With r2SCAN+rVV10, we obtain for a short-circuited NbN(111)/Zn0.67Mg0.33O(0001)/NbN(111) capacitor with a wurtzite film and Nb-terminated electrodes (8 cation planes thick, ordered alloy with zigzag chains of the rarer cation, rock-salt NbN strained to fit the film, single domain) (remark: not checked against measurements; an interface reacted; carriers spilled into the film in r2SCAN+rVV10, so barriers and fields reflect a pinned band edge, not the interface) an out-of-plane zero-field polarization of the structure at the film center, relative to the layered hexagonal phase of 79.9 μC/cm² and a mid-film electric displacement of 78.4 μC/cm².
With r2SCAN+rVV10, we obtain for a wurtzite-phase Al0.75Sc0.25N (0001) layer between two grounded Zr (0001) contacts (8 cation planes thick, ordered alloy with zigzag chains of the rarer cation, hcp Zr strained to fit the film, single domain) (remark: not checked against measurements; an interface reacted) an out-of-plane zero-field polarization of the structure at the film center, relative to the layered hexagonal phase of 120.9 μC/cm², a mid-film electric displacement of 123.4 μC/cm² and a mid-film ε_⊥ (vs. bulk clamped to the film's in-plane lattice) of 0.4 %.
Calculations on a shorted capacitor of tetragonal (P4mm) BaTiO3 (001) between TiN(001) electrodes (16 cation planes thick, ending in TiO2 below and BaO above, rock-salt TiN strained to fit the film, abrupt single-domain model, polarized away from the top interface) with r2SCAN+rVV10 (remark: not checked against measurements; the electrode is strained by up to 6.1%; carriers spilled into the film in r2SCAN+rVV10, so barriers and fields reflect a pinned band edge, not the interface) yield a zero-field out-of-plane polarisation of the structure at the centre of the film of 34.0 μC/cm².
With r2SCAN+rVV10, we obtain for a metal-ferroelectric-metal stack of (111)-oriented Pca2_1 Hf0.5Zr0.5O2 and Si-terminated CoSi2(111) at zero bias (6 cation planes thick, ordered alloy, fluorite-type CoSi2 strained to fit the film, abrupt single-domain model, polarization counted from cubic fluorite) (remark: not checked against measurements) a zero-field OOP polarization of the mid-film geometry (ref. cubic fluorite) of 32.5 μC/cm², a mid-film electric displacement of 32.5 μC/cm², a mid-film ε_⊥ (vs. bulk clamped to the film's in-plane lattice) of 0.1 % and an average out-of-plane polar displacement of cations relative to anions in the bulk of 0.17 Å.
Calculations on a short-circuited Ni(111)/Hf0.5Zr0.5O2(111)/Ni(111) capacitor with the film in the ferroelectric Pca2_1 phase (6 cation planes thick, ordered alloy, fcc Ni strained to fit the film, abrupt single-domain model, polarization counted from cubic fluorite) with r2SCAN+rVV10 (remark: not checked against measurements) yield a zero-field OOP polarization of the mid-film geometry (ref. cubic fluorite) of 32.8 μC/cm², a mid-film electric displacement of 33.2 μC/cm², a mid-film ε_⊥ (vs. bulk clamped to the film's in-plane lattice) of 0.0 % and an average out-of-plane polar displacement of cations relative to anions in the bulk of 0.17 Å.
Calculations on a wurtzite-phase GaN (0001) layer between two grounded Co (0001) contacts (8 cation planes thick, hcp Co strained to fit the film, abrupt single-domain model) with r2SCAN+rVV10 (remark: not checked against measurements; an electrode reconstructed) yield an out-of-plane zero-field polarization of the structure at the film center, relative to the layered hexagonal phase of 135.2 μC/cm², a mid-film electric displacement of 136.8 μC/cm² and a mid-film ε_⊥ (vs. bulk clamped to the film's in-plane lattice) of 0.0 %.
With r2SCAN+rVV10, we obtain for a shorted capacitor of tetragonal (P4mm) BaTiO3 (001) between Ni-ended NiAl(001) electrodes (17 cation planes thick, ending in BaO, CsCl-type NiAl strained to fit the film, abrupt single-domain model) (remark: not checked against measurements) a zero-field out-of-plane polarisation of the structure at the centre of the film of 31.9 μC/cm², a mid-film electric displacement of 31.6 μC/cm², a mid-film ε_⊥ (vs. bulk clamped to the film's in-plane lattice) of -0.2 % and an average out-of-plane polar displacement of cations relative to anions in the bulk of 0.14 Å.
With r2SCAN+rVV10, we obtain for the Al(111)/w-Al0.67Sc0.33N(0001)/Al(111) capacitor in short circuit (8 cation planes thick, ordered alloy with zigzag chains of the rarer cation, fcc Al strained to fit the film, abrupt single-domain model, with 2/3 N added for each outermost cation at its top interface, polarized away from the top interface) (remark: not checked against measurements; an electrode reconstructed) an out-of-plane zero-field polarization of the structure at the film center, relative to the layered hexagonal phase of 106.5 μC/cm², a mid-film electric displacement of 106.8 μC/cm² and a mid-film ε_⊥ (vs. bulk clamped to the film's in-plane lattice) of 0.1 %.
With r2SCAN+rVV10, we obtain for a shorted capacitor of tetragonal (P4mm) PbTiO3 (001) between Pt(001) electrodes (17 cation planes thick, ending in TiO2, fcc Pt strained to fit the film, abrupt single-domain model, with Nb in place of all the outermost cations at its top interface, polarized away from the top interface) (remark: not checked against measurements) a zero-field out-of-plane polarisation of the structure at the centre of the film of 94.3 μC/cm², a mid-film electric displacement of 94.7 μC/cm², a mid-film ε_⊥ (vs. bulk clamped to the film's in-plane lattice) of 0.4 % and an average out-of-plane polar displacement of cations relative to anions in the bulk of 0.41 Å.
Calculations on a shorted capacitor of wurtzite Ga0.67Sc0.33N (0001) between N-ended TaN(111) electrodes (8 cation planes thick, ordered alloy with zigzag chains of the rarer cation, rock-salt TaN strained to fit the film, abrupt single-domain model) with r2SCAN+rVV10 (remark: not checked against measurements; the electrode is strained by up to 6.5%; an electrode reconstructed) yield an out-of-plane zero-field polarization of the structure at the film center, relative to the layered hexagonal phase of 114.7 μC/cm², a mid-film electric displacement of 113.7 μC/cm² and a mid-film ε_⊥ (vs. bulk clamped to the film's in-plane lattice) of 0.2 %.
With r2SCAN+rVV10, we obtain for a wurtzite-phase AlN (0001) layer between two grounded Hf (0001) contacts (8 cation planes thick, hcp Hf strained to fit the film, single domain) (remark: not checked against measurements; an interface reacted) an out-of-plane zero-field polarization of the structure at the film center, relative to the layered hexagonal phase of 136.4 μC/cm², a mid-film electric displacement of 137.4 μC/cm² and a mid-film ε_⊥ (vs. bulk clamped to the film's in-plane lattice) of 0.1 %.
Calculations on a shorted capacitor of wurtzite Al0.67Sc0.33N (0001) between Ti-ended TiB2(0001) electrodes (8 cation planes thick, ordered alloy with zigzag chains of the rarer cation, AlB2-type TiB2 strained to fit the film, abrupt single-domain model) with r2SCAN+rVV10 (remark: not checked against measurements; the electrode is strained by up to 6.8%) yield an out-of-plane zero-field polarization of the structure at the film center, relative to the layered hexagonal phase of 113.3 μC/cm² and a mid-film ε_⊥ (vs. bulk clamped to the film's in-plane lattice) of 0.9 %.
Calculations on a shorted capacitor of wurtzite GaN (0001) between Ru(0001) electrodes (8 cation planes thick, hcp Ru strained to fit the film, abrupt single-domain model) with r2SCAN+rVV10 (remark: not checked against measurements) yield an out-of-plane zero-field polarization of the structure at the film center, relative to the layered hexagonal phase of 135.3 μC/cm², a mid-film electric displacement of 136.9 μC/cm², a mid-film ε_⊥ (vs. bulk clamped to the film's in-plane lattice) of 0.0 % and an average out-of-plane polar displacement of cations relative to anions in the bulk of 0.64 Å.
Calculations on a (001)-oriented polar orthorhombic HfO2 film (space group Pca2_1) between two short-circuited RhAl(110) electrodes (8 cation planes thick, CsCl-type RhAl strained to fit the film, abrupt single-domain model, polarization counted from cubic fluorite) with r2SCAN+rVV10 (remark: not checked against measurements) yield a zero-field OOP polarization of the mid-film geometry (ref. cubic fluorite) of 60.1 μC/cm², a mid-film electric displacement of 61.0 μC/cm², a mid-film ε_⊥ (vs. bulk clamped to the film's in-plane lattice) of -0.3 % and an average out-of-plane polar displacement of cations relative to anions in the bulk of 0.29 Å.
Calculations on a shorted capacitor of wurtzite Al0.67Sc0.33N (0001) between Ti-ended TiN(111) electrodes (8 cation planes thick, ordered alloy with zigzag chains of the rarer cation, rock-salt TiN strained to fit the film, abrupt single-domain model, with 1 N added for each outermost cation at its top interface, polarized toward the top interface) with r2SCAN+rVV10 (remark: not checked against measurements; the electrode is strained by up to 5.6%) yield an out-of-plane zero-field polarization of the structure at the film center, relative to the layered hexagonal phase of 113.3 μC/cm², a mid-film electric displacement of 117.3 μC/cm² and a mid-film ε_⊥ (vs. bulk clamped to the film's in-plane lattice) of 0.8 %.
With r2SCAN+rVV10, we obtain for a shorted capacitor of polar (Pca21) HfO2 (001) between W-ended WN(0001) electrodes (8 cation planes thick, NiAs-type WN strained to fit the film, abrupt single-domain model, polarization counted from cubic fluorite) (remark: not checked against measurements; the electrode is strained by up to 6.7%) a zero-field OOP polarization of the mid-film geometry (ref. cubic fluorite) of 58.4 μC/cm², a mid-film electric displacement of 59.5 μC/cm² and a mid-film ε_⊥ (vs. bulk clamped to the film's in-plane lattice) of -0.1 %.